DFT results

Calculations on ZnAl (R-3m) with GGA-PBE yield a N(E) within ~0.2 eV of EF of 0.313 states/eV per atom and a mean Fermi speed of 14.45 10⁵ m/s.
Calculations on ScZn3 (P63/mmc) with r²SCAN yield a N(E) within ~0.2 eV of EF of 0.428 states/eV per atom.
With revPBE, we obtain for ordered Ta0.4Nb0.6C (Immm) (uniaxial strain ∥ [100]: -1.5%) a N(E) within ~0.2 eV of EF of 0.337 states/eV per atom, an E_strain of 3.996 meV/atom and a σ (uniaxial, tension positive) of -7.617 GPa.
With GGA-PBEsol, we obtain for DyCeFe2Si2 (P4mm) (-0.5% (001) biaxial strain) a N(E) within ~0.2 eV of EF of 1.761 states/eV per atom, a spin polarization around the Fermi energy of -58.78 %, a largest local magnetic moment (spin contribution) of 4.700 μ_B, an E_strain of 0.767 meV/atom and an average of the two in-plane principal stresses (tension taken as positive) of -1.232 GPa.
With GGA-PBEsol, we obtain for Pd2CuSn (P3m1) a N(E) within ~0.2 eV of EF of 0.479 states/eV per atom and a mean Fermi speed of 5.379 10⁵ m/s.
Calculations on a nanosheet of Ga6SSe2Te6 with r²SCAN yield a N(E) within ~0.2 eV of EF of 0.295 states/eV per atom.
Calculations on AgCu4Al5 (C2/m) with r²SCAN yield a N(E) within ~0.2 eV of EF of 0.206 states/eV per atom.
With GGA-PBE, we obtain for tantalum phosphide (TaP) (P6_3/mmc) a N(E) within ~0.2 eV of EF of 0.361 states/eV per atom and a mean Fermi speed of 3.739 10⁵ m/s.